DFT results

- Sn adatom at a close-packed Pt(100) step: transition-state theory on RPBE with r2SCAN+rVV10's prefactor (remark: the same calculation in r2SCAN+rVV10 missed its lab check on barriers) rate per path of hopping on the terrace (25 °C) 3.2 s⁻¹, rate per path of hopping on the terrace (100 °C) 800 s⁻¹, rate per path of hopping on the terrace (250 °C) 420000 s⁻¹, rate per path of hopping on the terrace (400 °C) 1.4e+07 s⁻¹